formula, symmetry, theory, result
Al4PtCoRu2, "P4/mmm, #123", r2SCAN, "near-Fermi-level density of states (DOS, window half-width ≈ 0.2 eV) 0.356 states/eV per atom"
W3NbTa2C5, "P1, #1", PET-OMAD-S (machine-learned potential), B_0 319 GPa